Computed values

Rh₃In₄ (0001) surface (R3̄m), 14.5 Å film / vdW-DF-cx / density of states within about 0.2 eV of the Fermi level: 0.500 states/eV per atom
VWCr₂ (Fm3̄m), neutral vacancy on the Cr sublattice, 32-atom cell / r2SCAN meta-GGA / density of states within about 0.4 eV of the Fermi level: 0.694 states/eV per atom
Hf₂Ta₃Si₄ (1 0 0) surface (P2₁/c), 12.8 Å film / r2SCAN+SOC / work function: 4.73 eV
Sn₂Ge₆Se₇Te (Pm), neutral vacancy on the Se sublattice (site 4 of 7), 32-atom cell / HSE12s / computed widest gap near the Fermi level: 0.416 eV / computed gap between filled and empty levels: 0.416 eV
LaSnBi₂ (C2/m) / rMS-RPBEl / density of states within about 0.4 eV of the Fermi level: 0.593 states/eV per atom
double perovskite Ba₂HoNbO₆ / MACE-MPA-0+D3(BJ) (machine-learned potential) / volume: 15.3 Å³/atom
TiMoGe4 (F222), (110) surface, 8.5 Å film / r2SCAN+SOC / ionization potential: 4.26 eV
Sc6Sn2Si (P-62m), (10-10) surface, 13.3 Å film / r2SCAN meta-GGA / density of states within about 0.2 eV of the Fermi level: 1.346 states/eV per atom
AmCl₃ (P6₃/m) / HSE12s / largest spin moment on one atom: 5.982 μB
Rb2Li2ZrTe4 (C2), neutral Li-on-Zr antisite, 36-atom cell / r2SCAN+D3(BJ) / computed widest gap near the Fermi level: 1.351 eV / computed gap between filled and empty levels: 0.000 eV
CaNi₂In₂ (0 1 0) surface (C2/m), 7.9 Å film / DFT (PBEsol) / work function: 3.84 eV
Ag₂SnSe₃ (Cmc2₁) / HSE06 hybrid DFT / lattice constant a: 12.87 Å / lattice constant b: 7.488 Å / lattice constant c: 7.026 Å / density: 5.604 g/cm³ / mean distance to the nearest neighbour: 2.566 Å / shortest distance between two atoms: 2.499 Å [experiment: Ag2SnSe3 (cubic): density 7.02 g/cm³ (synthesized at 6.5 GPa and 1000 C)]
antifluorite Mg₂Ge (Fm3̄m), Au on the Mg site, 1 in 16 / r2SCAN+D3(BJ)-ATM (remark: doubtful: the moment doesn't fit the electron count, so bands are partly filled on this k-mesh) / computed gap between filled and empty levels: 0.000 eV
SrScAgTe₃ (Cmcm) / PET-OMat-S+D3(BJ) (machine-learned potential) / volume: 27.9 Å³/atom
Al₃PAs₂ (1 0 0) surface (C2), 5.9 Å film / HISS / ionization potential: 6.03 eV
AlSe (P6₃mc), 2D form, 1 layer / r2SCAN meta-GGA / ionization potential: 6.06 eV